First-principles data

Crystal; Symmetry; Method; Direction-averaged plasma frequency [eV]
FeGaAl; Pmmm; r2SCAN, from the Fermi surface; 1.89
Mg5MnRh6 intermetallic; Cmmm; r2SCAN, from the Fermi surface; 4.18
Dy2MnIr3 intermetallic; P63/mmc; r2SCAN, from the Fermi surface; 1.69
MnCo4Ge6; P-3m1; r2SCAN, from the Fermi surface; 2.91